Computed values

HSE06 hybrid DFT run on pseudobrookite-type Sc2TiO5 finished: computed min. direct gap = 5.01 eV
r2SCAN meta-GGA run on TmMg9 in P4/m finished: volume per atom = 23.3 Å^3/atom
r2SCAN+rVV10 run on K9I8 in P-3m1, #164 finished: volume per atom = 45.5 Å^3/atom
r2SCAN meta-GGA run on Sr4Cr2W2O11 in I4/mmm, #139 finished: volume per atom = 12.8 Å^3/atom
HSE06 hybrid DFT run on KSn2IrS6 in C2/m finished: computed min. direct gap = 2.70 eV
a learned potential, on a structure that the potential relaxed and DFT didn't run on MnTaO3F in Pmn21, #31 finished: volume of the MLFF-optimized structure without DFT optimization = 12.08 Å^3/atom, formation energy from a machine-learning potential on its own relaxed structure without DFT relaxation = -2.907 eV atom⁻¹, ΔE_MLIP vs. competing phases (MLIP-relaxed, not DFT-relaxed) = 31 meV/atom
r2SCAN meta-GGA run on KNi2S2 in I4/mmm finished: formation energy from the elements = -0.74 eV atom⁻¹
r2SCANh run on ZnWO4 in P2/c finished: computed bandgap energy = 4.20 eV